Computed values

Q: What does r2SCAN, quasi-harmonic to first order give for AsCdP in I2_12_12_1, no. 24?
A: The coefficient of linear thermal expansion parallel to c at 300 K from DFT with the r2SCAN functional is 14.2 ppm/K.